hydroxylated bixbyite Y2O3(111), with 3.1 bridging OH per nm², reaction O-H* + ZnEt2 → O-ZnEt* + C2H6 (first ligand exchange), 1.94 nm² cell; r²SCAN+rVV10; Bader charge of the reacting H atom at the transition state: 0.40 e; Bader charge of the reacting Zn atom at the transition state: 0.96 e; Bader charge of the reacting C atom at the transition state: -0.36 e
H-precovered InN(0001), reaction site excepted, reaction OH* + H* → H2O(g) (recombinative desorption) at two neighbouring top atoms (In-OH and In-H), 3/4 ML H, 1.30 nm² supercell; r²SCAN+rVV10 (remark: the surface rearranged as it relaxed); Bader charge of the reacting H atom at the transition state: 0.06 e; Bader charge of the reacting O atom at the transition state: -1.16 e